DFT results

PBEsol predicts that RbNa$_2$SbSeS$_3$ [Cm] (on the lattice of CsNa2SbSeS3) (remark: without LO-TO splitting) has a top zone-centre optical mode of 360 cm-1.
HSE06 predicts that AgBS$_2$ [I$\bar{4}$2d] has an enthalpy of formation of -0.3 eV/atom.
r2SCAN gives Ta$_2$Nb$_2$CN [P3m1] (+2% biaxial strain in the (0001) plane) a calculated electronic band gap of 0.0 eV.
PBEsol gives Cr2InGaO6 [Pm] (on the lattice of Mo2InGaO6) (remark: doubtful: the cells may differ in a second way, such as a distortion that only some of them made, so their differences needn't come from the stated change; without LO-TO splitting) a top zone-centre optical mode of 665 cm-1.
PBEsol predicts that Hf$_2$Ge [I4/mcm] (+4.5% uniaxial strain along [100], other dimensions held) has an intraband plasma frequency ω$_p$ (isotropic average) of 3.563 eV, a ⟨ρλ⟩ (orientational average) of 19.17 10⁻¹⁶ Ω m², a strain energy of 28.49 meV per atom and a uniaxial stress (tension positive) of 10.28 GPa.
PBEsol predicts that Cd$_2$HgTe$_3$ [Cmc2$_1$] has a calculated minimum direct band gap of 0.199 eV.
LDA gives AgCuZnSiTe$_4$ [I$\bar{4}$] (remark: doubtful) a conduction-band effective mass of 0.23 m_0.
PBEsol predicts that Sr4As2ClBr [P2/m] (+2% biaxial strain in the (100) plane) has a lowest optical-branch frequency at the BZ center (negative for an imaginary mode) of 45.47 cm-1, an orientationally averaged electronic relative permittivity ε$_r$,∞ of 5.957 and an isotropically averaged refractive index n(λ → ∞) of 2.441.
r2SCAN predicts that InAlN$_2$ [R$\bar{3}$m] has an a-axis length of 3.076 Å, a unit-cell edge length c of 15.29 Å, a ρ$_{calc}$ of 6.754 g/cm3, a ⟨d$_{NN}$⟩ of 2.140 Å, a minimum first-shell distance around N of 2.091 Å and a longest N–X distance (X = first-shell neighbor) of 2.289 Å.
PBEsol predicts that Mg$_2$Au$_2$Ga [C2/m] has a V/N of 19 A^3/atom.
HSE06 gives Sc$_3$Ag$_2$Zn$_3$ [P$\bar{6}$2m] a density of states within about 0.2 eV of the Fermi energy of 0.655 states/eV per atom.
PBEsol predicts that Ti$_2$VCu [P4$_2$/mmc] has a single-crystal elastic constant C33 of 303.9 GPa, a single-crystal elastic constant C44 of 68.00 GPa, a ν$_H$ of 0.280, a polycrystalline longitudinal sound velocity of 6.451 km/s, a transverse wave speed c$_T$ in a polycrystalline solid of 3.566 km/s and a θ$_D$^el of 490.5 K.